[transition-state theory on HSE06-D3(BJ)//r2SCAN+rVV10] otherwise H-passivated Si(001)-2×1 surface with non-rebonded SB steps, reaction GeH4(g) → GeH3* + H* (dissociative adsorption) at two neighbouring atoms of a step's edge (bare Si and bare Si), 4.73 nm² cell (remark: r2SCAN+rVV10 missed its lab check on barriers; a spin crossing wasn't calculated): log10 of the rate in s⁻¹ per unoccupied site for gas-phase reactant at 1 Torr crossing the barrier at 400 °C = 3.9, log10 of the rate in s⁻¹ per unoccupied site for gas-phase reactant at 1 Torr crossing the barrier at 600 °C = 3.6, log10 of the rate in s⁻¹ per unoccupied site for gas-phase reactant at 1 Torr crossing the barrier at 800 °C = 3.5, log10 of the rate in s⁻¹ per unoccupied site for gas-phase reactant at 1 Torr crossing the barrier at 1000 °C = 3.5, common logarithm of the rate constant in s⁻¹ for the adsorbed reactant to cross the barrier at 400 °C = 10.3, common logarithm of the rate constant in s⁻¹ for the adsorbed reactant to cross the barrier at 600 °C = 10.4
[transition-state theory on HSE06-D3(BJ)//r2SCAN+rVV10] a-SiO₂ with 1.4 free OH/nm², ligand transfer O* + NbF5 → O-NbF4* + F*, which hands F to a top Si atom (originally bonded to 4 O), 1.45 nm² cell (remark: not checked against measurements; a lower path may exist; one patch of a glass that a learned potential made; the site is in a strained three-membered ring; the surface is metastable, as it has a lower form): base-10 logarithm of the forward rate per unoccupied site in s⁻¹, from the gas at 1 Torr, 150 °C = -3.9, base-10 logarithm of the forward rate per unoccupied site in s⁻¹, from the gas at 1 Torr, 250 °C = -3.5, base-10 logarithm of the forward rate per unoccupied site in s⁻¹, from the gas at 1 Torr, 350 °C = -3.1, lg(k/s⁻¹) at 150 °C, reactant already adsorbed = -2.3, lg(k/s⁻¹) at 250 °C, reactant already adsorbed = 0.3, lg(k/s⁻¹) at 350 °C, reactant already adsorbed = 2.1